Computed values

Calculations on ErAgW2O8 [C2/m] with r²SCAN yield a formation energy from the elements of -2.49 eV/atom.
Calculations on Ce2UPu3P6 [No. 12] with r²SCAN yield a formation energy from the elements of -1.57 eV/atom.
With r²SCAN, we obtain for CaMg3Sn2 [C2/m] a formation energy from the elements of -0.37 eV/atom.
Calculations on Pu3Br3F5 [No. 189] with r2SCAN+U yield a formation energy from the elements of -3.24 eV/atom.
Calculations on La2CoGa10 [I4/mmm] with r²SCAN yield a formation energy from the elements of -0.50 eV/atom.
Calculations on Sr2Pd5Ag12 [No. 166] with r²SCAN yield a formation energy from the elements of -0.20 eV/atom.
Calculations on Sr3CaMn3TiO12 [No. 28] with r2SCAN+U yield a formation energy from the elements of -2.75 eV/atom.
Calculations on Mg3Ga [No. 139] with r²SCAN yield a formation energy from the elements of -0.06 eV/atom.